Crystal; Symmetry; Case; Method; Remark; Result
TaNi; Pm-3m; on the lattice of TaCu; optB88-vdW; -; net magnetic moment μ 0.0 μ_B/atom
MnGe2; #139; -; PBEsol; -; "longitudinal wave velocity of the polycrystalline aggregate 5.741 km s⁻¹; speed of sound (shear waves, polycrystal) 3.326 km s⁻¹; elastic Debye temperature θD 462.4 K"
Ni2RuW2Si4; #156; -; LDA; -; electronic density of states near the Fermi level (within about 0.2 eV) 0.416 states/eV per atom
AlZn4Au5; #123; -; r2SCAN+SOC; -; volume 16 Å³/atom
PbZn5Te6; P3m1; -; HSE06@PBE; -; calculated energy gap 1.2 eV
K2Se5 (dipotassium pentaselenide); #12; -; HSE06; -; "unit cell dimension a 10.62 angstrom; lattice constant b 8.394 angstrom; unit cell dimension c 5.129 angstrom; mass per unit volume 3.779 g/cc; avg. NN distance rNN 2.683 angstrom; β (conventional cell) 114.7 degrees"
NiPd2PtGe4; #6; uniaxial [001] strain of +4.5%; HSE06; -; calculated energy gap 0.0 eV
In2Ge2O7; Fd-3m; -; r2SCAN; -; electron band mass 0.22 m0
Au5K7Sb4O16; #3; -; r2SCAN; without LO-TO splitting; highest Γ-point phonon frequency 648 cm^-1
NiPt2W3; #123; -; HSE03; -; calculated energy gap 0.0 eV
CI3F3Ge; #12; -; r2SCAN+D3(BJ)-ATM; -; electron band mass 1.17 m0
ordered Cd0.375Zn0.625Se0.5Te0.5; #160; uniaxial [0001] strain of -0.75%; PBEsol; doubtful: the gap is so narrow that the bands may be crossed or inverted; calculated smallest direct gap 0.044 eV